Simulation summary

We ran rev-vdW-DF2 on 1T-hafnium disulphide (space group P-3m1) (+2.4% uniaxial strain along [1-100]) and found that its strain energy is 5.096 meV atom⁻¹ and its stress along the uniaxial loading direction (positive for tension) is 3.183 GPa.